{"compound": "CdHgSTe", "space_group": "Pmm2", "method": "HSE", "E_form [eV per atom]": -0.44}
{"compound": "In3P2Sb", "space_group": "I-4m2", "method": "PET-OMat-S (machine-learned potential)", "E_form [eV per atom]": -0.15}
{"compound": "In2GaNSb2", "space_group": "P-4m2", "method": "PET-OMat-S (machine-learned potential)", "E_form [eV per atom]": 0.14}
{"compound": "La2Al2Se3S", "space_group": "Pm", "method": "PET-OMat-S (machine-learned potential)", "E_form [eV per atom]": -1.36}
{"compound": "R-Nb2O5", "space_group": "C2/m", "method": "LDA", "remark": "doubtful: it includes the strain energy of another functional's geometry", "E_form [eV per atom]": -3.04, "measured": "Nb2O5 (phase not stated): formation enthalpy = -454 kcal/mol (298 K)"}
{"compound": "Sc3Al2AgSe8", "space_group": "R3m", "method": "HSE", "E_form [eV per atom]": -1.39}
{"compound": "Mg3Zn3S2Te4", "space_group": "P3m1", "method": "HSE", "E_form [eV per atom]": -0.90}
{"compound": "SnCSi6", "space_group": "Cm", "method": "PET-OMAD-S (machine-learned potential)", "E_form [eV per atom]": 0.25}
{"compound": "RuPtNi2Ge2", "space_group": "P4mm", "method": "GGA-PBEsol", "E_form [eV per atom]": -0.29}
{"compound": "Mg2Zn4S5Se", "space_group": "Pmm2", "method": "BEEF-vdW", "E_form [eV per atom]": -0.82}
{"compound": "TaPt2", "space_group": "Immm", "method": "r²SCAN+SOC", "E_form [eV per atom]": -0.77}
{"compound": "ZrCuGe", "space_group": "P4/nmm", "method": "OFR2", "remark": "doubtful: it includes the strain energy of another functional's geometry", "E_form [eV per atom]": -0.62}
{"compound": "Cd3ZnSeTe3", "space_group": "Cm", "method": "HSE", "E_form [eV per atom]": -0.63}
{"compound": "InGaAl3N5", "space_group": "R3m", "method": "optB88-vdW", "remark": "doubtful: it includes the strain energy of another functional's geometry", "E_form [eV per atom]": -1.19}
{"compound": "GeHf3C3Sn", "space_group": "Pmm2", "method": "SCAN", "remark": "doubtful: it includes the strain energy of another functional's geometry", "E_form [eV per atom]": -0.11}
{"compound": "TaRu3Si2", "space_group": "P4/mmm", "method": "LDA", "remark": "doubtful: it includes the strain energy of another functional's geometry", "E_form [eV per atom]": -0.59}
{"compound": "InAl5P4Sb2", "space_group": "P3m1", "method": "PET-MAD-S 1.6 (machine-learned potential)", "E_form [eV per atom]": -0.45}
{"compound": "Pt3In2Cu", "space_group": "P-3m1", "method": "r²SCAN", "E_form [eV per atom]": -0.19}
{"compound": "Y2ErAuZn2", "space_group": "P-3m1", "method": "GGA-PBEsol", "E_form [eV per atom]": -0.55}
{"compound": "SrMg2S3", "space_group": "P-3m1", "method": "OFR2", "E_form [eV per atom]": -1.74}
{"compound": "Ta2Cu2In", "space_group": "I4/mmm", "method": "BEEF-vdW", "E_form [eV per atom]": 0.17}
{"compound": "SrMg4S3O2", "space_group": "Cm", "method": "r²SCAN", "E_form [eV per atom]": -2.07}
{"compound": "Mg3RhAl3Si2", "space_group": "P-62m", "method": "rVV10", "E_form [eV per atom]": -0.29}
{"compound": "La5AgS8", "space_group": "F-43m", "method": "GGA-PBEsol", "E_form [eV per atom]": -1.84}